First-principles data

- pseudomorphic Fe on Ir(111): GGA-PBEsol (remark: the same calculation in r2SCAN+rVV10 missed its lab check on wetting) film growth energy per atom for ML 1 with unstrained bulk metal as the reference (negative sign = wetting) 0.15 eV, Δγ = (EML/sub − E_sub − N E_bulk)/A 0.39 J/m², Eb(1 ML) = (E_slab + N E_atom − EML/slab)/N 5.50 eV, first-monolayer subsurface energy relative to the surface overlayer, per atom (negative if burial is favoured) -0.40 eV
- Rh(111) surface, no adsorbates or surface termination groups, reaction SiH4 → SiH3* + H* (dissociative adsorption), periodic surface cell, 0.99 nm²: r2SCAN+rVV10 (remark: this method missed its lab check on barriers; no saddle was found; r2SCAN+rVV10's magnetism here may be an artefact) activation energy from the start of the reaction path 0.00 eV
- amorphous In-Ga-Zn oxide (In:Ga:Zn = 2:2:1), In atom (bonded to 5 O at 2.04 to 2.28 Å), defect-free, quenched sample 4: LAK on r2SCAN geometries (remark: such values missed their lab check, which had only other elements; a learned potential made the glass) C_Q(¹¹⁵In) -215 MHz
- wurtzite Al0.67Sc0.33N:Ca (18.8% of cation sites) with compensating N vacancies (6.25% of N sites), fully relaxed Al23Sc16Ca9N45 supercell, one special quasi-random structure: HSE06 on r2SCAN+rVV10 geometries (remark: this method missed its lab check) computed electronic band gap (counting any defect levels) 2.22 eV
- 3-atom Ir cluster on chlorinated monoclinic HfO2(-111), with 2.3 terminal Cl and 6.9 bridging Cl per nm², lowest-energy configuration found, surface reaction allowed: r2SCAN+rVV10 (remark: this method missed its lab check; an atom lies within the surface; it reacts with the surface, and a lower structure may well be missing) energy gain per atom on clustering of isolated adatoms (positive if clustering is favorable) 1.15 eV, per-atom energy with the bulk metal as zero 2.35 eV, energy released per atom on forming the adsorbed cluster from free gas-phase atoms (positive if exothermic) 5.23 eV
- amorphous Ga-Zn oxide (Ga:Zn = 1:5), O vacancy (charge +1; the missing O was bonded to 2 Ga and 1 Zn; nearest metals Ga at 1.8 Å, Ga at 2.0 Å, Zn at 2.6 Å, Zn at 3.0 Å and Zn at 3.4 Å): HSE06 on r2SCAN geometries (remark: not checked against measurements; a learned potential made the glass; this form is never the stable one in HSE06) RMS field spread σB of the whole In, Ga and H EPR hyperfine pattern about its center of gravity 39.4 mT, root-mean-square width of the entire electron spin resonance spectrum arising from indium, gallium and hydrogen hyperfine interactions (neglecting the nucleus that broadens it most) 22.7 mT, fractional spin participation ratio in a supercell of approximately 150 atoms 0.059
- interstitial proton attached to O at the 180° domain wall lying in the (010) plane of the polar o-phase (Pca2₁) of HfO2, locally Pbca wall with tetragonal-mode reversal but no polar-layer shift, moving with O going through the metal plane, one q = +1 defect per 53 Å² of wall, located at (0.25, 0.75, 0.25) in the non-polar parent cell, 3-fold O site: PBEsol on r2SCAN+rVV10 geometries (remark: not checked against measurements) energy barrier for moving the defect-free domain wall over the same wall area 0.806 eV
- structurally distorted (100)-oriented cubic TaN with a bare surface, N atom (in C6H15NSi; bonded to 2 C and Si, and to Ta of the surface) of reacted SiH3(NiPr2) (split into C6H16NSi (on N and Ta) and H (on Ta)), coverage = 0.65/nm2: PBEsol ΔSCF on r2SCAN+rVV10 geometries (remark: its lab check passed, but had no case like this; the thin slab distorts; the surface is metastable, as it has a lower form; the slab is probably too thin, so it may be 0.4 eV off; other products may be lower) EB(N 1s) (EF = 0, calibrated to one experimental line) 399.18 eV, EB(N 1s) − EB(substrate N 1s) 0.55 eV
- fragmentation of gaseous RuOBr⁺ to RuO⁺ and a neutral Br atom: ωB97M-V//ωB97X-D3(BJ) (remark: not checked against measurements; a ground state's spin is unsure) ΔE of dissociation at 0 K 2.39 eV
- Y-substituted wurtzite AlN (16.7% cation-site substitution), uniform switching path through layered-hexagonal, (0001) film, ε_biax = +2%, one quasirandom Al40Y8N48 cell: LDA (remark: not checked against measurements) ΔEsw (switching barrier) 238.9 meV per formula unit, energy difference between the reversed and initial states at fixed dopant positions 2.9 meV per formula unit
- AlN in the wurtzite structure, (0001) layer under equibiaxial strain of -2%, domain-wall-free polarity inversion through the h-BN-like layered structure: LDA c-axis spontaneous polarization, half the polarization change on switching 146.3 μC/cm2
- interstitial O in amorphous In-Zn-O with an In/Zn atomic ratio of 5/1, at a site where it rests at charge 0 as a peroxide ion, with O bonded to In at 2.24 Å, In at 2.26 Å, In at 2.48 Å, and O bonded to Zn at 1.99 Å, In at 2.16 Å, In at 2.47 Å: r²SCAN (remark: a learned potential made the glass; not checked against measurements, and a related check on crystals missed; a single hole may be bound too weakly; one site in one model; a lower form of another sort isn't counted) effective U of the defect -0.16 eV
- reaction MoH* → Mo* + H* on Mo/N-terminated β-Mo2N(001): harmonic transition-state theory on RPBE//rev-vdW-DF2 log10 of the forward rate coefficient in s⁻¹ at 200 °C 9.3, log10 of the forward rate coefficient in s⁻¹ at 300 °C 10.1, log10 of the forward rate coefficient in s⁻¹ at 400 °C 10.6, log10 of the backward rate constant in site⁻¹ s⁻¹ at 300 °C and unit coverages 11.5
- a-Ta2O5 (4.7 OH/nm²), reaction [C6H6N]* + MoO2Cl2 → Cl* + [C6H6N]MoO2Cl at a full inhibitor layer of aniline (bound by aniline + OH* → C6H6N* + H2O; 3.9 per nm²), less one molecule per cell,, at a gas pressure of 10 Pa, in a 1.27 nm² simulation cell: transition-state theory on optB88-vdW//r2SCAN+rVV10 (remark: not checked against measurements; one patch of a glass that a learned potential made; the slab has a lower form; with estimated vibrations) common logarithm of the forward reaction rate coefficient (per second, from the adsorbed state) at 400 °C 7.5
- near-interfacial V_O in an amorphous ZrO2/Al2O3 bilayer, both layers amorphous, layer: amorphous Al2O3, distance from interface 2: 0.5 Å, bonded atoms: 2 Al + 1 Zr, Fermi level: VBM of a-ZrO2, reference: O2 molecules: r²SCAN (remark: one site in one model; a nearby site is lower; a lower state of another sort isn't counted; a lower structure may be missing; not checked against measurements) formation energy of the defect with charge q = +2 1.07 eV
- bare Co(0001), surface Co atom (bonded to 9 Co, and to P of the adsorbate; 0.1 Å above the adsorbate-free surface's top heavy atom) beside reacted PH3 (split into PH2 (on Co) and H (on Co)), coverage 1.19 per nm²: PBEsol ΔSCF on r2SCAN+rVV10 geometries (remark: its lab check passed, but had no case like this; its calibration, in a metal, may not carry over; other products may be lower; about the mean of a spin-split line) EB(Co 2p3/2) (EF = 0, calibrated to one experimental line) 778.28 eV
- clean, 2×1-reconstructed three-layer Ge film on Si(001), reaction AsH3(g) → AsH2* + H* (dissociative adsorption) at the two atoms of one dimer (bare Ge and bare Ge), periodic surface cell, 2.36 nm²: rev-vdW-DF2//r2SCAN+rVV10 (remark: not checked against measurements) reactant adsorption energy (negative if bound) -0.62 eV, product energy referenced to the separated reactants -1.36 eV
- ZnInGaO4 in R3m, Ti on Ga's site, ordered model, charge +1: GGA-PBEsol (remark: its small supercell probably lowers the symmetry) Ti-O bond length (3 nearest O atoms) 1.87 Å, longitudinal force constant ΦL(Ti–O) for the 3 O atoms nearest to Ti 12.1 eV/Å², d(Ti–O) for the 4th nearest O atom 1.96 Å, bond-stretching force constant k between Ti and its 4th closest O atom 4.5 eV/Å², d(Ti–O) for the 5th nearest O atom 1.98 Å, bond-stretching force constant k between Ti and its 5th closest O atom 4.3 eV/Å²
- near-interfacial V_O in an amorphous Al2O3/SiO2 bilayer, both layers amorphous, 0.5 Å into the amorphous Al2O3 from interface 2, site bonded to 3 Al, EF at the VBM of amorphous Al2O3, vs. O2 molecules: r²SCAN (remark: one site in one model; not checked against measurements) formation energy of the defect with charge q = 0 5.98 eV
- reaction H2* → 2 H* on Mo(110) precovered with 1.1 PhEt per nm², 1.75 nm² cell, PhEt: ethylbenzene: RPBE//rev-vdW-DF2 (remark: it may split as it lands) barrier height from the adsorbed reactant to the transition state 0.09 eV
- the reaction CH3CH(CH3)O* → CH3CHCH3* + O* on Al3Ti(110): non-spin-polarized r2SCAN+rVV10//rev-vdW-DF2 in VASP (remark: the same calculation in rev-vdW-DF2 missed its lab check; these minima needn't be the lowest) activation barrier of the forward step, referenced to the local minimum just before the saddle point 0.822 eV, reverse activation energy relative to the adjacent product-side local minimum 0.061 eV
- adsorbate-free W (110) facet, surface W atom (bonded to H and 10 W, and to 2 C of the adsorbate; 0.1 Å above the adsorbate-free surface's top heavy atom) beside intact adsorbed acetylacetone (enol), coverage = 0.88/nm2: r2SCAN on r2SCAN+rVV10 geometries Q_Bader of W (ground state) 0.19 e, net Bader charge of the core-ionized tungsten atom, core-hole charge included -0.39 e
- polar orthorhombic (Pca2_1) HfO2, Y on 3.12% of cation sites, Gd on 3.12% of cation sites, compensating O vacancies on 1.56% of O sites, fully relaxed at zero stress, one Hf30YGdO63 special quasirandom structure, uniform switching path that exchanges the polar and spacer layers: r2SCAN+rVV10 (remark: not checked against measurements) energy difference between the reversed and initial states at fixed dopant positions 16.9 meV per formula unit, c-axis spontaneous polarization, half the polarization change on switching 49.0 μC/cm2
- free pair of neutral copper and cadmium atoms, head-on approach along the lowest potential curve found, at the stated c.m. energy: scalar-relativistic PBE0 (remark: not checked against measurements) closest-approach distance at 1000 eV 0.617 Å, closest-approach distance at 3000 eV 0.4467 Å